DFT results

r²SCAN predicts that HfZr2MoC4 (R3m) has a DOS within ~0.2 eV of EF of 0.221 states/eV per atom. SevenNet-l3i5 (machine-learned potential) gives fluorine at the oxygen position in BaAuO2 (P6_3/mmc) (1/16 substitution) a substitution energy of -2.46 eV. rMS-RPBEl predicts that a neutral missing molybdenum atom (14-fold site) in Nb3WMo4 (P4/mmm) (supercell size: 32 atoms) has a DOS within ~0.4 eV of EF of 0.695 states/eV per atom. LDA predicts that Np2TaRh9 (P-3m1) has a ΔEf of -0.38 eV per atom. r²SCAN predicts that Nb substituting for V in VRuPtNi (Pmmm) (1 in 8) has a lattice parameter a of 3.584 Å, a lattice parameter b of 3.726 Å, a unit-cell edge length c of 3.930 Å, a mean distance between the dopant and its 12 nearest neighbours of 2.695 Å and a relative variation of the volume per atom of 1.166 %. WC gives a (0001) film of La2Pd6P (~11 Å thick, indexed on the ordered crystal's axes, outermost Pd replaced by Ni) a theoretical bandgap energy of 0.00 eV. r2SCAN+SOC predicts that the (010) surface of La3PSe2 (C2/m) (6.4 Å film) has a DOS within ~0.2 eV of EF of 0.387 states/eV per atom. BEEF-vdW predicts that TiPd2 (I4/mmm) has a DOS within ~0.4 eV of EF of 0.652 states/eV per atom. r²SCAN gives Co substituting for Li in LiIO3 (P3) (1 in 6) a M_tot per cell of 2.001 μB and a maximum local spin moment of 1.960 μB. GGA-PBEsol predicts that CsRb4F5 (100) (C2/m) (5.8 Å thick) has an ionization potential of 4.92 eV. PBEsol+DMFT gives Ti6Sn2O (111) (Fm-3m) (9.5 Å thick) a maximum dynamically screened moment of a d shell in the paramagnetic state of 0.560 μB, a largest instantaneous d-shell moment m_inst of 1.730 μB and a quasiparticle mass enhancement factor m*/mb of 1.486. BEEF-vdW predicts that La4Sn3 (I-43d) has a DOS within ~0.4 eV of EF of 0.711 states/eV per atom. GLLB-SC predicts that Ba4TeSeH4 (Cmmm) has a conduction-band effective mass of 0.49 m_e. HSE gives TiMoC (I4_1md) a DOS within ~0.4 eV of EF of 0.462 states/eV per atom. PET-OMat-S (machine-learned potential) gives a neutral tellurium-on-indium antisite (site 2 of 2) in In3Ga2Te5 (C2/m) (30-atom supercell, referenced to the pure elements) a defect formation enthalpy ΔHf of 0.66 eV. r2SCAN+SOC predicts that Ti3TaIn2C2 (11-20) (P3m1) (7.8 Å thick) has a DOS within ~0.2 eV of EF of 0.633 states/eV per atom. PBEsol+SOC predicts that HoAuPb (F-43m) has a DOS within ~0.2 eV of EF of 1.338 states/eV per atom, a maximum local spin moment of 3.447 μB and a maximum magnitude of the site-projected orbital moment of 3.745 μB. r²SCAN predicts that Ag4SnSb (110) (P4/mmm) (7.8 Å thick) has a DOS within ~0.2 eV of EF of 0.410 states/eV per atom. LDA gives Y3PdAl3Si2 (10-10) (P-62m) (11.8 Å thick) a theoretical bandgap energy of 0.00 eV. Measurements on undoped Ag2CdGeS4 (orthorhombic, Pna2_1, Pna21) find a band gap of 2.32 eV. GGA-PBEsol predicts that gallium at the cadmium position in Ag2CdGeS4 (Pna2_1) (1/4 substitution) has a theoretical widest gap in the density of states around EF of 0.506 eV and a theoretical ε(lowest unoccupied) − ε(highest occupied) of 0.000 eV. HSEsol predicts that MgCu4P2 (001) (P4_2/mnm) (3.7 Å thick) (remark: doubtful) has an E_vac − E_CBM of 4.21 eV. HSE predicts that nickel at the ruthenium position (site 3 of 7) in Ru7Ir5 (P3m1) (14.3% Ni doping) has a DOS within ~0.4 eV of EF of 0.701 states/eV per atom. r2SCAN+rVV10 predicts that Sc4AgZn (110) (P4/mmm) (9.2 Å thick) has an E_surf of 1.32 J m⁻². HSE predicts that P substituting for Ge in Si2GeSn (P-3m1) (1 in 8) (remark: doubtful: it includes the strain energy of another functional's geometry) has a substitution energy of 0.69 eV.